* CH4 adsorbed on bare NiO(100), coverage 0.73 per nm², intact: RPBE-D3//r²SCAN+rVV10 (remark: not checked against measurements; no Hubbard U) E_slab+ads − E_slab − E_ads,free -0.22 eV
* solid Ni [Fm-3m], etch reaction Ni(s) + 3 PF3(g) → Ni(PF3)3(g): rev-vdW-DF2//r²SCAN+rVV10 (remark: only r2SCAN+rVV10 has a lab check's verdict) energy change of the overall reaction per etched atom -0.42 eV
* SnO2(110) (rutile, initially clean) following 1:2 O-to-F exchange of 2.3 O/nm², cell area 1.29 nm²: HSE06//r²SCAN+rVV10 (remark: sensitive to the slab's thickness) VBM of the upper half of the slab vs. vacuum -9.70 eV, E_LUMO − E_vac for the upper half of the slab -6.37 eV
* [Pd(HSO4)(H2O)3]⁺ dissolved in water, square planar, singlet, ligand bound by 1 sulfuryl O, protonated at sulfuryl O; ligand, in any protonation state: sulfate: B3LYP-D4/C-PCM with 12 explicit outer waters (remark: a species often fell apart among outer waters) mean Pd–O distance to the ligand's sulphuryl O 2.035 Å, average Pd–OH₂ bond length 2.041 Å, nHB donated to outer-shell waters 6, number of hydrogen bonds accepted from outer-sphere water molecules 4
* CH3N(CH3)CH2CHN(CH3)CH3 adsorbed on Co/Si-terminated CoSi2(110): rev-vdW-DF2 net charge of the adsorbed species by Bader analysis -0.62 e, work function shift on adsorption at 1 adsorbate per 1.21 nm² -1.53 eV, highest harmonic wavenumber of the adsorbate 3033 1/cm
* In2O3 in the amorphous state, In atom (with a share of the trapped electrons; neighbours O at 2.16, 2.22, 2.27 and 2.33 Å; nearest metal In at 2.83 Å; 3.34 Å from the defect) at interstitial H (charge -1; as a hydroxyl; nearest metals In at 2.5 Å, In at 2.6 Å, In at 2.8 Å, In at 2.8 Å and In at 3.0 Å): HSE06 on r²SCAN geometries (remark: such values missed their lab check, which had only other elements; a learned potential made the glass; it may ionize in a larger cell; metals trap two of the electrons, and in HSE06 such forms are almost never as stable as charge +1; includes a lasting rearrangement of the glass) QCC C_Q for In-115 -228 MHz, asymmetry parameter of the nuclear quadrupole interaction 0.32
* diffusion of the pair of substitutional Al and a vacancy on Si sites along the (114)[1-10] symmetric tilt grain boundary in C11b MoSi2: DFT-PBEsol (remark: not checked against measurements) energy barrier to migration along [1-10] 2.21 eV, energy barrier to migration along [22-1] 3.45 eV, excess migration barrier over bulk for the easiest direction 1.59 eV, migration barrier in the easiest direction minus the bulk's, plus the segregation energy -1.00 eV
* surface-bound SiCl2N(C(CH3)(NCH(CH3)2))(CH(CH3)2) splitting into surface-bound iPr-amd and SiCl2 on NiSi(010) with Ni/Si termination (axes b < a < c), iPr-amd: N,N'-diisopropylacetamidinate: rev-vdW-DF2 (remark: not checked against measurements) ΔEr (each adsorbed species calculated separately) -0.79 eV
* interstitial F in the subsurface of Al-terminated NiAl(100), F coverage 10.6 atoms/nm² (7 per cell), most weakly bound atom at its most stable subsurface site within 2.15 Å of the surface, the rest staying adsorbed: rev-vdW-DF2 F height above the topmost atoms of the clean surface -0.03 Å, shortest F–Al distance 1.69 Å, d(F–F) to the nearest other atom of the adlayer 2.55 Å, F Bader charge -0.90 e
* the reaction Al(acac)* → Al* + acac* on Al/Cu-terminated η2-CuAl(001) (axes b < c < a), acac: acetylacetonate: rev-vdW-DF2 (remark: this method puts whole depositions too far uphill) ΔEr (each adsorbed species calculated separately) 0.51 eV
* sublimation 1/2 Al2(C11H23NO3)2(Me)2(s) → AlC12H26NO3(g) (C11H23NO3 has SMILES COCCN(CC(C)(C)[O-])CC(C)(C)[O-]), molecular crystal, sp. gr. P-1, Z(primitive) = 1: r²SCAN-D4//rev-vdW-DF2 (remark: the same calculation in rev-vdW-DF2 missed its lab check on differences between like compounds) electronic energy change on sublimation (no vibrational terms) 184.4 kJ mol⁻¹, ΔH_sub(298 K) 177.5 kJ mol⁻¹
* amorphous oxide with a metal composition of In:Ga:Zn = 2:1:3, Ga atom (bonded to 4 O; 3.81 Å from the defect) at interstitial H (charge -1; as a hydroxyl; nearest metals Zn at 2.5 Å, Zn at 2.6 Å, In at 2.8 Å, Ga at 3.0 Å and In at 3.2 Å): DFT-r2SCAN (remark: such values missed their lab check; a learned potential made the glass; it may ionize in a larger cell; metals trap two of the electrons, and in HSE06 such forms are almost never as stable as charge +1; includes a lasting rearrangement of the glass) gallium-71 quadrupolar coupling C_Q 16.1 MHz, asymmetry parameter of the nuclear quadrupole interaction 0.84